Simulation summary

- Cd4ZnSe4Te in Cm, monoclinic, neutral native Te interstitial (Te_i), 30-atom supercell, referenced to the pure elements: TPSS (remark: doubtful: it includes the strain energy of another functional's geometry) defect formation enthalpy ΔH_f 1.96 eV
- NbMo2C3 in P-62c: DFT (PBEsol) K_0 342 GPa
- Sc2Ni6B in Fm-3m, cubic, B-site C (C_B), substituted fraction x = 1/4: DFT (PBEsol) energy of substitution 1.00 eV
- Fe2Ru3CoAl6 in Amm2, orthorhombic: MS-PBEl total magnetic moment per atom 0.26 Bohr magnetons per atom
- Si2CGe in Pmm2, orthorhombic: r2SCAN meta-GGA length of lattice vector a 3.473 Å, unit-cell parameter b 3.475 Å, unit cell dimension c 15.00 Å
- (100) URh2Ge2 surface in P4/nmm, tetragonal, 8.3-Å-thick slab: DFT (PBEsol) (remark: not the ground state) work function 4.32 eV
- Cd7S6Se in R3m, rhombohedral: GAM computed maximum bandgap in the neighbourhood of the Fermi energy 1.003 eV, computed occupied-unoccupied gap 1.003 eV
- (101) Fe2Co2Pd surface in I4/mmm, tetragonal, 10.9-Å-thick slab: EAM (force field) surface formation energy 1.94 J/m²
- ScRhGa5 in P4/mmm, tetragonal, neutral Ga-site vacancy (V_Ga) (12-fold site), 28-atom supercell, referenced to the pure elements: r2SCAN meta-GGA defect formation enthalpy ΔH_f 1.13 eV
- Ga2TeS in Cm: rev-vdW-DF2 K_0 28 GPa
- Pt5Cu in Cmmm, orthorhombic: PET-OMat-S (machine-learned potential) G_H 65.78 GPa, modulus of elasticity (Hill average) 179.9 GPa, ν_H 0.368, longitudinal sound speed in the polycrystalline material 4.051 km s⁻¹, isotropic aggregate V_S 1.854 km s⁻¹, elastic Debye temperature θ_D 252.1 K
- (100) Ti3Ag surface in P4/nmm, tetragonal, 8.6-Å-thick slab: HSE03 work function 3.43 eV
- AlInGe2O7 in Imma, orthorhombic: DFT (PBEsol) E_f -1.93 eV atom⁻¹
- YCoSb2 in P4/nmm, tetragonal: DFT (PBEsol) E_f -0.65 eV atom⁻¹
- La2Fe2CoPtB4 in C222, orthorhombic: r2SCAN+rVV10 excess enthalpy over a mechanical mixture of I-4m2 LaFeCoB2 and I-4m2 LaFePtB2 -8.916 meV atom⁻¹
- (100) FeIr2 surface in C2/m, monoclinic, 14.0-Å-thick slab: DFT (PBEsol) (remark: not the ground state) nearest-neighbor distance averaged over all atoms 2.540 Å, extent of the slab's atomic coordinates along the surface normal 12.60 Å, shortest interatomic distance 2.502 Å